Simulation summary

r²SCAN + spin-orbit coupling predicts that Sr2CaMoO6 (Fm-3m) has a spin-orbit split-off energy of 0.018 eV, a spin splitting ΔE_VB of 0.00 meV, a k-linear spin-splitting coefficient of the valence band of 0.00 eV Å, a conduction-band spin splitting Δ_c of 0.00 meV and a linear spin-splitting coefficient of the conduction band of 0.00 eV Å. r²SCAN gives B8 Fe2 Ru18 Ti9 (P4/mbm) a Ti 3d orbital occupancy per atom of 2.7, a centroid of the occupied Ti 3d PDOS (E_F = 0) of -2.19 eV, a Fe 3d orbital occupancy per atom of 6.4, a centroid of the occupied Fe 3d PDOS (E_F = 0) of -3.57 eV, a Ru 4d orbital occupancy per atom of 7.3 and a centroid of the occupied Ru 4d PDOS (E_F = 0) of -2.86 eV. r²SCAN predicts that Nb1 O8 P2 Rb1 (P2_1/c) has a P–O nearest-neighbor distance of 1.48 Å, a Nb–O nearest-neighbor distance of 1.72 Å and a Rb–O nearest-neighbor distance of 2.79 Å. r²SCAN predicts that Sr2IrZn3Ge4 (P-4m2) has an interband part of Im ε(ω) at a photon energy of 3 eV of 9.6 and an interband part of Im ε(ω) at a photon energy of 5 eV of 8.5. r²SCAN predicts that In1 Ir1 O6 Sr2 (P2_1/c) has a ΔH_f of -2.08 eV atom⁻¹. r²SCAN+rVV10 gives Cu2 Se4 Sn1 Sr1 (I222) a pressure derivative of the band gap of -94.4 meV/GPa, a computed bandgap volume deformation potential α_V of 3.15 eV, a computed rate of change of the minimum vertical gap with the natural logarithm of volume of 3.15 eV and a bulk modulus of 33.3 GPa. r²SCAN+rVV10 predicts that Ra2Cu2ThSe5 (C2/m) has a principal EFG component V_zz at the Th site of -16.8 ×10²¹ V/m², an EFG asymmetry parameter η at the Th site of 0.96, an absolute value of eQV_zz/h at the thorium nucleus of 1261 MHz and a Th NQR frequency ν_NQR (highest line) of 335 MHz. r²SCAN predicts that Zr3Ni2Zn3 (P-62m) has a reflectance at 450 nm of 56 %, a reflectance at 550 nm of 55 %, a reflectance at 633 nm of 57 % and a reflectance at 650 nm of 57 %. r²SCAN predicts that La2Ni4PtAs3 (P-4m2) has a width of the hyperbolic region of 0.00 eV and a mean ε2 over 800–2500 nm (interband only, no Drude term) of 27. r²SCAN predicts that In1 Ni2 Sc8 (C2/m) has an avg. Bader charge (Sc) of 0.92 e, an avg. Bader charge (Ni) of -2.67 e and an avg. Bader charge (In) of -1.98 e. r²SCAN predicts that Au1 Bi2 Pd1 (P-3m1) has a ΔH_f of -0.18 eV atom⁻¹. r²SCAN predicts that Ga4 Ge4 Sr3 (C2/m) has an electronic DOS at the Fermi energy of 0.24 per eV per atom. r²SCAN+rVV10 gives C12H22CdCl2N4S2 (P-1) a stiffness coefficient c11 of 39.2 GPa, a stiffness coefficient c12 of 18.7 GPa, a stiffness coefficient c13 of 16.0 GPa, a stiffness coefficient c22 of 27.6 GPa, a stiffness coefficient c23 of 12.8 GPa and a stiffness coefficient c33 of 20.9 GPa. r²SCAN gives Nd2Co2SiC (Immm) (remark: 4f moments left out) a d ln M/d ln V of 5.50 and a bulk modulus of 104 GPa. r²SCAN predicts that NpAm6O12 (R-3) has a magnetic moment of 1.95 Bohr magnetons per atom. r²SCAN gives Cu1 Ge2 Ni1 Sr1 (I-4m2) a Bader volume averaged over Sr sites of 17.7 Å3, a Bader volume averaged over Ni sites of 15.4 Å3, a Bader volume averaged over Cu sites of 15.0 Å3 and a Bader volume averaged over Ge sites of 21.0 Å3.